Computed values

Formula & Space group & Case & Theory & Remark & Effective mass of electrons [m_e] \\
\hline
ordered Ba0.25Ca0.75Se & I4/mmm, #139 & - & r²SCAN & - & 0.42 \\
C11H17NO3 & P1, #1 & uniaxial [001] strain of +1.5% & HSE06+D3(BJ) & doubtful & 4.29 \\
MgSnPSb & I212121 & on the lattice of MgSnPAs & PBEsol & doubtful & 0.17 \\
MgSn3O4 & P4mm, #99 & - & N12 & - & 0.45 \\
Ga4Al3NP6 & R3m, #160 & - & PBEsol & - & 0.19 \\
β-Ga2Se3 & - & uniaxial [001] strain of +1% & r²SCAN & - & 0.18 \\
Sr3WO6 & C2/m, #12 & +2% (010) biaxial strain & r²SCAN & - & 1.00 \\
In3Al3As4P2 & Cm, #8 & external pressure of 1 GPa & PBEsol & - & 0.10 \\
YIn3C3 & P63/mmc & - & PBEsol & - & 0.08 \\
ferroelectric LiTaO3 & - & uniaxial [1-100] strain of +1% & r²SCAN & doubtful & 1.03 \\
NaIn3As2Se2 & P-4m2, #115 & - & LDA & doubtful: the gap is so narrow that the bands may be inverted & 0.04 \\
ordered Al0.8Ga0.2N & I-4, #82 & - & r²SCAN & doubtful & 0.38 \\
MgZn6Te7 & R3m, #160 & - & MS0 & - & 0.11 \\
lithium niobite (LiNbO2) & - & - & TASK & - & 1.50 \\
MgCd5Se3Te3 & Pm, #6 & - & PBEsol & - & 0.07 \\
C16H4F10N4 & P-1, #2 & external pressure of 1 GPa & r2SCAN+D3(BJ) & doubtful & 2.78 \\